ferroelectric orthorhombic hafnium dioxide, hafnium-site lead, 6.25% Pb-doped
functional: DD-r2SCANH
theoretical widest gap near the Fermi level: 4.655 eV
theoretical gap between filled and empty levels: 4.655 eV
measured: HfO2 (phase not stated): band gap 6.0 eV (gate oxide)

MgCd3Hg3S7 [P1], Al substituting for Cd (site 1 of 3), 1 in 6
functional: r2SCAN+rVV10
theoretical widest gap near the Fermi level: 0.822 eV
theoretical gap between filled and empty levels: 0.000 eV